formula & space group & case & theory & remark & result \\
\hline
alpha-quartz SiO2 & P3221 & C on Si's site next to interstitial O, charge -1, spin 1/2, about C1 symmetry & r2SCAN on HSE06 geometries & this charge is never the stable one & spin population summed over all C atoms 0.00 electrons; spin population summed over all O atoms 1.02 electrons; spin population summed over all Si atoms -0.02 electrons \\
bare Mo(110) & - & reaction MoO2Br2 → MoO2Br2* (between the inhibitors) at a full inhibitor layer of bis(dimethylamino)dimethylsilane (bound by SiMe2(NMe2)2 → SiC6H17N2* + ½ H2; 2.0 per nm²), 1.54 nm² cell & optB88-vdW//r2SCAN+rVV10 & not checked against measurements; the inhibitors move aside, over an unknown barrier; the top may be a constrained point on the way into the layer & transition-state level, with the zero of energy at the separated reactants -1.21 eV \\